Computed values

When GeSi2N4 (space group Cc) (-2% uniaxial strain along [001]) is calculated with HSE06@PBE, the computed band gap is 4.93 eV.

When A15 V3Si (space group Pm-3n) is calculated with PET-OMat-S (machine-learned potential) (remark: without LO-TO splitting), the maximum zone-center phonon frequency (no LO-TO splitting) is 337 1/cm.

We ran Stillinger-Weber (force field) on ZnHgSeTe (space group Pmm2) (remark: without LO-TO splitting) and found that its maximum zone-center phonon frequency (no LO-TO splitting) is 302 1/cm.

We ran HSE06 on monoclinic ordered Si<sub>0.25</sub>Ge<sub>0.75</sub>O<sub>2</sub> (space group C2) ([010] axis strained uniaxially by +1%) and found that its computed smallest valence-to-conduction band gap at the same k-point is 5.788 eV.

When hexagonal LaYBr<sub>3</sub>Cl<sub>3</sub> (space group P-6) (biaxial ε<sub>∥</sub> = +0.75%, (0001) plane) is calculated with PBE (remark: doubtful), the average electron effective mass is 3.36 m_e.

When monoclinic LaAgSTe (space group P2<sub>1</sub>/c) is calculated with MACE-MPA-0 (machine-learned potential), the frequency of the lowest Γ-point optical mode (negative values denote imaginary frequencies) is 38.13 1/cm.

We ran PBEsol on tetragonal PbSiGe<sub>2</sub> (space group P-4m2) ([100] axis strained uniaxially by -1.2%) and found that its unit-cell parameter c is 6.044 Å, its mass density is 6.149 g/cm^3, its mean nearest-neighbor separation is 2.501 Å, its shortest bond length from Si to its first coordination sphere is 2.438 Å, its maximum first-shell bond length around silicon is 2.450 Å and its average transverse strain is 0.376 %.

When rhombohedral PtAg (space group R-3m) (lattice fixed to that of NiAg) is calculated with PBE, the mean nearest-neighbor separation is 2.713 Å and the average Pt-site bond length (12 nearest neighbors) is 2.727 Å.

We ran PBE on MoAs (space group P63/mmc) and found that its formation energy per atom is -0.21 eV per atom.

We ran vdW-DF-cx on a two-dimensional crystal of ordered W<sub>0.5</sub>Mo<sub>0.5</sub>S<sub>2</sub> (+2% in-plane uniaxial strain perpendicular to the shortest lattice vector) and found that its electron affinity is 4.39 eV.

When trigonal PbTaCSn (space group P3m1) is calculated with rev-vdW-DF2, the electronic DOS in a window of about ±0.4 eV centered on the Fermi energy is 0.566 states/eV per atom.

When Mn3Ir (space group P63/mmc) (+0.8% biaxial strain in the (11-20) plane) is calculated with PBEsol, the cell length a is 5.130 Å, the unit-cell parameter c is 4.027 Å, the mass density is 13.01 g/cm^3, the mean nearest-neighbor separation is 2.435 Å, the shortest bond length from Mn to its first coordination sphere is 2.396 Å and the maximum first-shell bond length around manganese is 2.722 Å. As measured, unstrained Mn3Ir (L12 (AuCu3 type), Pm-3m) has a density of 11070 kg/m³.